Computed values

- WTaN2 in Pmmn, no. 59: r2SCAN meta-GGA ρ_calc 15.58 g/cm³, formation energy with respect to competing phases 150 meV per atom, cohesive energy 7.15 eV/atom, Fermi-level density of states 0.17 per eV per atom
- alpha-Sr2CrO4 in I4/mmm: PBE+U static dielectric constant κ 31.0
- ThMnGe2 in Cmcm: r2SCAN meta-GGA calculated band gap 0.00 eV
- AuNa2 in I4/mcm, no. 140: r2SCAN+rVV10 enthalpy of formation -0.23 eV/atom